DFT (r2SCAN) run on Y-segregated Cu(111)/Ru(0001) coincidence interface, on the most compressed Cu site, 1 solute/0.72 nm², 13:12 surface cells, twisted by 16.1°, Ru strained by -2.7% and -2.7% in plane (remark: not checked against measurements; an idealized interface, with no sites tried inside the Ru) finished: solute segregation energy, referenced to a substitutional site in bulk Cu (negative values favour segregation) = 0.09 eV
DFT (r2SCAN) run on Cr at the Cu(111)/TiN(111) coincidence interface with N-terminated TiN, solute coverage 1 atom per 0.66 nm², 4:3 coincidence cell, 30° rotation, TiN strained -2.4% and -2.4% (remark: not checked against measurements; an idealized interface, with no sites tried inside the TiN; the two sides sheared, so it depends on the coverage) finished: energy change on moving the solute from a substitutional site in bulk Cu to the most stable segregation site = -1.14 eV
DFT (r2SCAN) run on Nb at the fcc Cu Σ5 (310)[001] symmetric tilt GB, Cu substitutional site, 1.6 Å off the boundary plane, 1 solute/0.81 nm² (remark: this method missed its lab check) finished: solute segregation energy, referenced to a substitutional site in bulk Cu (negative values favour segregation) = -0.44 eV
r²SCAN+rVV10 run on S at the coincidence interface of Cu(111) with two sheets of 2H-MoS2, solute coverage 1 atom per 1.04 nm², 19:12 coincidence cell, 6.6° rotation, MoS2 strained -0.2% and -0.2% (remark: not checked against measurements; an idealized interface, with no sites tried inside the MoS2) finished: energy change on moving the solute from a substitutional site in bulk Cu to the most stable segregation site = -1.03 eV
RPBE run on gold at the coincidence-lattice interface of copper (111) with the nitrogen-terminated (0001) face of WC-type TaN, solute coverage 1 atom per 0.66 nm², 4:3 coincidence cell, 30° rotation, TaN strained -0.6% and -0.6% (remark: not checked against measurements; an idealized interface, with no sites tried inside the TaN) finished: energy change on moving the solute from a substitutional site in bulk Cu to the most stable segregation site = -0.07 eV
DFT (r2SCAN) run on V impurity at the coincidence-matched Cu(111)/Ta(110) (bcc) heterointerface, on the most compressed Cu site, 1 solute/0.78 nm², 14:10 surface cells, twisted by 10.2°, Ta strained by 3.1% and -2.7% in plane (remark: not checked against measurements; an idealized interface, with no sites tried inside the Ta) finished: solute segregation energy, referenced to a substitutional site in bulk Cu (negative values favour segregation) = 0.01 eV